DFT results

compound; symmetry; theory; result
NH4PdCl3; P-4m2; DFT-r2SCAN; "effective mass of holes in the a–b plane 0.44 m0; effective hole mass along the crystallographic c axis 0.15 m0"
Sr3LaCo4O12; Pm; r2SCAN+U; "hole effective mass along the a axis 3.0 m0; hole eff. mass (b direction) 4.3 m0"
RbFeS2; Immm; r2SCAN+rVV10; "hole eff. mass (b direction) 0.69 m0; hole effective mass along the a axis 1.0 m0; effective hole mass along the crystallographic c axis 8.9 m0"
Y2BiH3; C2/m; DFT-r2SCAN; "hole effective mass mh* at 7° from [100] 0.17 m0; valence-band hole effective mass at an angle of 7° to the reciprocal axis c* 0.23 m0; hole eff. mass (b direction) 0.51 m0"
C12H18O5; Pc; r2SCAN+rVV10; "hole band mass in a direction inclined at 13° to [001] 3.0 m0; mh* (13° from a*) 9.0 m0; hole eff. mass (b direction) 31 m0"
C4H8Cl3MnN; Cmc21; r2SCAN+rVV10; "hole effective mass along the a axis 1.8 m0; effective hole mass along the crystallographic c axis 12 m0"
Tl2CuPdF6; I4/mmm; DFT-r2SCAN; "effective mass of holes in the a–b plane 4.0 m0; effective hole mass along the crystallographic c axis 0.78 m0"
RbNi(CN)2Br; I4/mmm; DFT-r2SCAN; "effective mass of holes in the a–b plane 10 m0; effective hole mass along the crystallographic c axis 0.54 m0"
RbCeSeS; R3m; r2SCAN+rVV10; effective mass of holes in the a–b plane 28 m0
LiY(CN2)2; Pbcn; DFT-r2SCAN; "hole effective mass along the a axis 1.6 m0; hole eff. mass (b direction) 2.0 m0; effective hole mass along the crystallographic c axis 2.1 m0"
TlBr2; I41/a; r2SCAN+rVV10; "effective mass of holes in the a–b plane 4.0 m0; effective hole mass along the crystallographic c axis 3.1 m0"
Rb2NiAs2; Cmcm; r2SCAN+rVV10; effective hole mass along the crystallographic c axis 0.71 m0
CsSr2TaO5; Immm; DFT-r2SCAN; "hole eff. mass (b direction) 4.1 m0; hole effective mass along the a axis 5.8 m0; effective hole mass along the crystallographic c axis 8.8 m0"
Li2Tl2NpSe4; C2/m; r2SCAN+rVV10; "effective hole mass along the ab-plane normal 0.65 m0; hole effective mass along the a axis 1.1 m0; hole eff. mass (b direction) 1.3 m0"
Tl3Ce2YS6; C2/m; r2SCAN+rVV10; "hole eff. mass (b direction) 34 m0; hole effective mass mh* at 2° from [100] 35 m0"
Mn2GaCr3S8; R-3m; DFT-r2SCAN; "effective mass of holes in the a–b plane 1.8 m0; effective hole mass along the crystallographic c axis 7.5 m0"
hexagonal CsCdCl3; -; r2SCAN+rVV10; "effective mass of holes in the a–b plane 1.5 m0; effective hole mass along the crystallographic c axis 3.1 m0"
Rb2FeF4; I4/mmm; r2SCAN+U; effective mass of holes in the a–b plane 48 m0
BaCe2ZnS5; I4/mcm; DFT-r2SCAN; effective mass of holes in the a–b plane 20 m0
Cs3Rb2TlCl6; C2/m; r2SCAN+rVV10; "hole eff. mass (b direction) 2.4 m0; effective hole mass along the crystallographic c axis 2.5 m0"
NH4HCO2; Pc; r2SCAN+rVV10; "hole band mass in a direction inclined at 8° to [001] 2.1 m0; hole eff. mass (b direction) 2.1 m0; mh* (8° from a*) 18 m0"
Tl4NpS4; C2/m; r2SCAN+rVV10; "hole effective mass mh* at 10° from [100] 0.50 m0; hole eff. mass (b direction) 0.71 m0; valence-band hole effective mass at an angle of 10° to the reciprocal axis c* 3.9 m0"
MgCr2O2(PO4)2; P1; r2SCAN+U; "hole band mass in a direction inclined at 4° to [001] 0.16 m0; hole effective mass at 28° from [111] 6.5 m0; hole effective mass at 4° from [1−10] 17 m0"
AcAgTeSe; R-3m; r2SCAN+rVV10; "effective mass of holes in the a–b plane 0.95 m0; effective hole mass along the crystallographic c axis 1.9 m0"
Na3MgHP2O8; P-1; DFT-r2SCAN; "hole effective mass at 4° from [110] 1.6 m0; hole effective mass at 6° from [1−10] 3.2 m0; valence-band hole effective mass at an angle of 4° to the reciprocal axis c* 37 m0"
C6H6O4; P21/m; r2SCAN+rVV10; "mh* (22° from a*) 1.4 m0; hole band mass in a direction inclined at 22° to [001] 2.1 m0; hole eff. mass (b direction) 16 m0"
LiHgCl3; Cmc21; r2SCAN+rVV10; "effective hole mass along the crystallographic c axis 1.9 m0; hole effective mass along the a axis 3.4 m0; hole eff. mass (b direction) 6.8 m0"
NiFeTa4O12; Cmmm; r2SCAN+U; effective hole mass along the crystallographic c axis 6.3 m0
RbAgMnCl5; C2/c; r2SCAN+U+rVV10; "hole band mass in a direction inclined at 7° to [001] 2.4 m0; hole eff. mass (b direction) 6.9 m0; mh* (7° from a*) 13 m0"
PdAuF5; C2/c; DFT-r2SCAN; "valence-band hole effective mass at an angle of 5° to the reciprocal axis c* 1.8 m0; hole effective mass mh* at 5° from [100] 6.7 m0; hole eff. mass (b direction) 15 m0"
SnNb(PO4)3; R3c; DFT-r2SCAN; "effective mass of holes in the a–b plane 4.1 m0; effective hole mass along the crystallographic c axis 7.0 m0"
Cs2SCl4; I4/mmm; r2SCAN+rVV10; effective mass of holes in the a–b plane 25 m0